DFT results

- (101) surface of α-cristobalite SiO2 bearing 2.4 trimethylsiloxy and 2.4 OH groups per square nanometer, C atom (in C5H2F6O2; bonded to O and 2 C, and to C of the surface) of reacted hexafluoroacetylacetone (enol) (turned into C6H5F6O2 (with CH3 from the slab, on Si)), adsorbed at a surface density of 0.61 × 10¹⁴ per cm²: HSE06 ΔSCF on r2SCAN+rVV10 geometries (remark: not checked against measurements; one of several forms of this termination; other products may be lower) chemical shift in C 1s binding energy against C bonded to O and 2 C in gaseous 1,1,1,5,5,5-hexafluoro-2,4-pentanedione (bonds of 1.31, 1.36 and 1.52 Å to heavy atoms) -1.95 eV